First-principles data

formula; space group; system; theory; remark; ΔE_sub [eV]
AcZn2PN4; I-42m; O substituting for N, 1 in 16; MACE-MPA-0 (machine-learned potential); -; -2.90
barium copper indium sulfide BaCu₃InS₄; Ama2; Ge(In) center, 1 in 4; PET-OMAD-S (machine-learned potential); -; 0.97
intermetallic Au₆CuInSn₈; P-3m1; Bi(Sn) center (site 2 of 4), 1 in 24; BLYP; doubtful: it includes the strain energy of another functional's geometry; 0.13
Sn4SbP2; R-3m; In substituting for Sn (6-fold site), 1 in 16; r2SCAN; -; -0.24
magnesium telluride MgTe; R-3m; Bi(Mg) center, 1 in 14; HSE06+D3(BJ); -; 2.85
PbZnSe2; P63mc; Bi substituting for Pb, 1 in 8; SevenNet-l3i5 (machine-learned potential); doubtful: it includes the strain energy of another functional's geometry; 0.74
Nb5Se4; I4/m; W substituting for Nb (12-fold site), 1 in 15; PET-MAD-S 1.6 (machine-learned potential); -; 1.25
La₆BiAs₃Te₂; P-1; Lu(La) center (next to 3 As, 2 Bi and 1 Te), 1 in 18; HSE06; -; 0.75
Mg₂SiO₄; P-3m1; Co(Si) center, 1 in 6; r2SCAN+rVV10; doubtful: it includes the strain energy of another functional's geometry; 6.94
Co3GaAl2; P4/mmm; Cu substituting for Ga, 1 in 4; MACE-MPA-0 (machine-learned potential); -; 0.98
intermetallic Ru₃Sn₇; Im-3m; Cd(Sn) center (4-fold site), 1 in 28; PET-OMat-S (machine-learned potential); -; 0.79
CuAsTe₃; P2₁; S(As) center, 1 in 8; SevenNet-l3i5 (machine-learned potential); doubtful; -0.17
TaMoSe2Te2; P3m1; Sb substituting for Te (site 1 of 4), 1 in 12; HSE06; doubtful: it includes the strain energy of another functional's geometry; 1.30
CdHg₅SeTe₅; P1; Cl(Te) center (site 1 of 5), 1 in 10; LDA; doubtful: it includes the strain energy of another functional's geometry; -0.29
intermetallic WRh₃; P6₃/mmc; Ru(Rh) center, 1 in 18; r2SCAN+rVV10; -; 0.11
gallium sulfide GaS; R-3m; Al(S) center, 1 in 26; HSE06; doubtful: it includes the strain energy of another functional's geometry; 4.55
intermetallic SrCa₂Zn₂; P4/mbm; Mg(Zn) center, 1 in 12; BEEF-vdW; doubtful: it includes the strain energy of another functional's geometry; 0.54
ReSeTe; -; As(Se) center (site 1 of 2) in a sheet, 1 in 12; HSE06; -; 1.20
hafnium platinum germanide Hf₆PtGe₂; P31m; Au(Pt) center, 1 in 6; LDA; doubtful: it includes the strain energy of another functional's geometry; 1.26
vanadium gallium carbide V₃GaC₂; P6₃/mmc; Sn(Ga) center, 1 in 8; HSE06; doubtful: it includes the strain energy of another functional's geometry; 0.97
Sn3Si4Ge7; Imm2; Al substituting for Si (site 4 of 4), 1 in 8; HSE06; -; 0.19
4H-BaRuO3; P63/mmc; Ca substituting for Ba (site 1 of 2), 1 in 8; r2SCAN; -; 0.92
intermetallic Fe₇Co₂; P-3m1; Al(Fe) center (next to 4 Co and 4 Fe), 1 in 28; r2SCAN; doubtful; -0.51
Ag₂In₂Se₃Te; C2; P(Te) center, 1 in 4; PET-OMat-S (machine-learned potential); -; 0.93
intermetallic MnCo₂Sn; Fm-3m; Na(Sn) center, 1 in 8; SevenNet-0 (machine-learned potential); -; 2.44
magnesium iridium zinc silicide Mg₃Ir₂ZnSi₂; P3m1; Cd(Mg) center (next to 4 Ir, 4 Mg and 3 Si), 1 in 12; PBEsol; -; 0.53
Ti5NbC3N3; P3m1; P substituting for N (site 3 of 3), 1 in 12; SevenNet-l3i5 (machine-learned potential); -; 2.35
K2NiF4-type Sr₂TiO₄; -; Co(Ti) center, 1 in 5; r2SCAN; -; 7.46
tantalum molybdenum sulfide TaMoS₄; P-6m2; As(S) center (next to 3 Mo), 1 in 16; rev-vdW-DF2; -; 1.94
Ag₂CO₃; P-6; B(C) center (site 1 of 3), 1 in 6; PBEsol; -; -2.08
CrSeI; P2₁/m; S(Se) center, 1 in 8; r2SCAN+rVV10; -; -0.33
zirconium telluride Zr₇Te; Fm-3m; P(Te) center, 1 in 4; r2SCAN-L; doubtful: it includes the strain energy of another functional's geometry; 0.23